RbMnBr3 (rubidium manganese bromide) (space group P6_3/mmc) by DFT (r2SCAN) → density 4.01 g/cm³, energy above competing phases -17 meV/atom, cohesive energy 3.17 eV/atom [experiment: density = 4 g/cm³ (CsNiCl3 type, X-ray diffraction)]
V2F5 (space group C2/c) by r²SCAN+U → density 3.86 g/cm³, states at Fermi level 0.439 per eV per atom
IrNiMn2 (space group Pmmm) by DFT (r2SCAN) → density 11.67 g/cm³, energy above competing phases 24 meV/atom, cohesive energy 4.92 eV/atom, states at Fermi level 0.80 per eV per atom
CsReF6 (space group R-3m) by DFT (PBE) → density 4.40 g/cm³, energy above competing phases -66 meV/atom, cohesive energy 4.38 eV/atom, states at Fermi level 1.68 per eV per atom
CrFeNiO4 (space group Imma) by DFT (PBE) → density 5.33 g/cm³, energy above competing phases -16 meV/atom, cohesive energy 5.17 eV/atom
ZrNiAl-type AlPdDy by DFT (PBE) → density 8.17 g/cm³, energy above competing phases 9 meV/atom, states at Fermi level 0.73 per eV per atom
AlNi3RbO8 (space group R3m) by r²SCAN+rVV10 → density 3.84 g/cm³, energy above competing phases 9 meV/atom, cohesive energy 4.82 eV/atom
LuFe2B2 (space group I4/mmm) by DFT (r2SCAN) → density 9.30 g/cm³, energy above competing phases 44 meV/atom, cohesive energy 5.63 eV/atom, states at Fermi level 0.32 per eV per atom